Simulation summary

Compound  Space group  System  Method  Result
hexagonal NTa  P-6m2  WC structure, uniaxial tensile stress along [0001] superimposed on a constant 2 GPa hydrostatic tension, stress and strain measured from the hydrostatically prestressed state  r2SCAN meta-GGA  lateral strain in the [2-1-10] direction at 1% elongation -0.2 %; lateral strain in the [2-1-10] direction at 2.5% elongation -0.4 %; lateral strain in the [2-1-10] direction at 5% elongation -0.7 %; lateral strain in the [2-1-10] direction at 7.5% elongation -1.0 %; lateral strain in the [2-1-10] direction at 10% elongation -1.2 %; lateral strain in the [2-1-10] direction at 12.5% elongation -1.4 %
GaAs  F-43m  ordered alloy with Sb on 1 of 4 As sites, neutral Ga4As3Sb cell of symmetry P-43m, in tension along [111], other stresses relaxed  r2SCAN meta-GGA  strain perpendicular to both the pulling direction and [1-10] at 15% axial extension -1.4 %; strain perpendicular to both the pulling direction and [1-10] at 16.2% axial extension -1.4 %; strain perpendicular to both the pulling direction and [1-10] at 17.5% axial extension -1.3 %